[r2SCAN] Ca2SnPCl3 in P4/mmm: mean density of states in a window of roughly ±0.4 eV centred on E_F = 0.115 states/eV per atom
[LDA] AuCu2AsSe3S in Cm (remark: doubtful: it includes the strain energy of another functional's geometry): energy of mixing ΔE_mix (reference states: AuCu2AsS4 and AuCu2AsSe4, both in space group P-42m) = 0.385 meV per atom
[PBEsol] rock-salt BaS(110) slab, 15.7 Å slab: ionization potential = 3.83 eV [measured: BaS (cubic, Fm-3m): ionisation energy = 4.9 eV (298 K, photoelectric threshold)]
[r2SCAN] HfCoNiSi2(100) slab in I-4m2, 7.4 Å slab (remark: doubtful: the cells may differ in a second way, such as a distortion that only some of them made, so their differences needn't come from the stated change): mean density of states in a window of roughly ±0.2 eV centred on E_F = 0.666 states/eV per atom
[PBEsol] Nb3Mo3Al2C4 in P-3m1: E_form = -0.38 eV/atom
[PBEsol] BiCuSeO in P4/nmm, (100) surface, 7.9 Å film: ionization potential = 4.35 eV
[r²SCAN+rVV10] In3GaTe4 in Pm: average electron effective mass = 0.12 m₀
[r2SCAN] NbGe3 in Pm-3n, neutral germanium on the niobium site, supercell of 32 atoms, under niobium-rich conditions: E_f = 0.68 eV
[r2SCAN] Mg3WO6 in P21/c: ρ = 5.748 g/cm³, average distance from each atom to its closest neighbor = 1.954 Å, length of lattice vector a = 5.096 Å, cell length b = 5.295 Å, unit-cell parameter c = 9.091 Å, ∠(a, c) of the conventional cell = 123.8 degrees
[WC] Pb2TeS in P4/mmm: volume = 29.8 Å3/atom
[PBEsol] FeCo4Ni3 in P-4m2, neutral iron on the nickel site (next to 4 Co, 4 Fe and 4 Ni), pure-element reservoirs, 32-atom supercell: E_f = 0.22 eV
[r2SCAN] HfNbC2(110) slab in P4/mmm, 4.5 Å slab: average distance from each atom to its closest neighbor = 2.188 Å, extent of the slab's atomic coordinates along the surface normal = 2.273 Å, minimum distance between any two atoms = 2.132 Å
[PBEsol] Mo2Re(001) slab in Fmmm, 19.9 Å slab: mean density of states in a window of roughly ±0.2 eV centred on E_F = 1.004 states/eV per atom
[r2SCAN] BaSrZrO4 in Cmcm (remark: doubtful: the cell and its end members may not have kept one structure): energy of mixing ΔE_mix (reference states: Sr2ZrO4 and Ba2ZrO4, both in space group I4/mmm) = 11.07 meV per atom
[r2SCAN] alpha-NaCoO2(11-20) slab, 7.2 Å slab: ionization potential = 3.62 eV
[PBE] AuAlSn2(11-20) slab in P-3m1, 9.0 Å slab: electron work function = 4.16 eV
[PBEsol] C54 TiGe2 in Fddd, (010) surface, 8.5 Å film: average distance from each atom to its closest neighbor = 2.580 Å, extent of the slab's atomic coordinates along the surface normal = 7.447 Å, minimum distance between any two atoms = 2.550 Å
[r2SCAN] Li2AuGa(110) slab in F-43m, 6.5 Å slab: electron work function = 3.71 eV
[PBE] beta-SiC(110) slab, 13.9 Å thick hydrogen-passivated film: ionization potential = 5.00 eV
[PBE] CaZn2As2(10-11) slab in P-3m1, 9.7 Å slab: ionization potential = 4.65 eV
[PBE] NaMnAs in P4/nmm, neutral sodium on the arsenic site, cell size N_atoms = 24: theoretical energy gap between occupied and unoccupied states = 0.000 eV
[RPBE] Rb2SbBr6 in Fm-3m (remark: doubtful): mean density of states in a window of roughly ±0.4 eV centred on E_F = 0.237 states/eV per atom
[PBE+D3(BJ)] NiBrI in R3m, chlorine dopant on a bromine site, site fraction 1/8: theoretical largest eigenvalue gap in the neighborhood of the Fermi level = 0.242 eV, theoretical energy gap between occupied and unoccupied states = 0.242 eV
[PBEsol] BAlAsSb(11-20) slab in R3m, 3.9 Å slab: conduction band minimum below the vacuum level = 4.09 eV
[r2SCAN] GaAl2As3 in P3m1, neutral As vacancy (next to 3 Al and 1 Ga), 24-atom cell: mean radial shift ⟨Δr⟩ of the defect's first neighbours (negative if inward) = -0.159 Å, max. displacement of host atoms = 0.575 Å
[PBE] MgZnO2 in P3m1: theoretical largest eigenvalue gap in the neighborhood of the Fermi level = 1.659 eV, theoretical energy gap between occupied and unoccupied states = 1.659 eV [measured: Mg0.5Zn0.5O (alloy): band gap = 4.5 eV (film, metastable solid solution)]
[PBEsol] zinc-blende AlN(110) slab, 4.6 Å slab: conduction band minimum below the vacuum level = 3.61 eV [measured: AlN (wurtzite, P63mc): electron affinity = 1.9 eV (298 K)]
[LDA] Sb2Se3, iodine dopant on a selenium site (site 1 of 3) in a sheet, 5.56% I-doped (remark: doubtful): conduction band minimum below the vacuum level = 4.59 eV
[PBE+rVV10L] YCI in C2/m: mean density of states in a window of roughly ±0.2 eV centred on E_F = 0.281 states/eV per atom
[WC] W2MoSi6(001) slab in C222, 19.9 Å slab: electron work function = 4.36 eV
[PBE] bcc Li(110) slab, 9.7 Å slab: electron work function = 3.26 eV [measured: Li (bcc, Im-3m): work function = 2.9 eV (polycrystal, field emission)]
[PBEsol] WC-type CrC: length of lattice vector a = 2.676 Å, unit-cell parameter c = 2.606 Å, ρ = 6.577 g/cm³, average distance from each atom to its closest neighbor = 2.021 Å, minimum distance between any two atoms = 2.021 Å